DFT results

According to ωB97M-V//r²SCAN+rVV10, the reaction O-H* + HfCp(NMe2)3 → O-Hf(NMe2)3* + CpH (HfCp(NMe2)3 = (cyclopentadienyl)tris(dimethylamido)hafnium) on methylated amorphous SiO2 (a model of SiOCH), with 2.8 Si-CH3 and 1.4 OH per nm² (1.45 nm² cell) (remark: r2SCAN+rVV10 missed its lab check on barriers; one patch of a glass that a learned potential made; the slab may have a lower form) has an activation barrier (from the adsorbed state) of 1.28 eV and a transition-state energy (relative to the separated reactants) of 0.24 eV. At the RPBE//r²SCAN+rVV10 level, the etch step *RuCl3 + *Cl → RuCl4(g) (the Ru is an adatom, and takes Cl from the terrace) on Ru(0001) with 6.0 Cl/nm² on the terrace (simulation cell with a 1.01 nm² cross-section parallel to the surface) (remark: not checked against measurements) shows an activation barrier of 0.00 eV and a reverse barrier (from the adsorbed products) of 0.36 eV.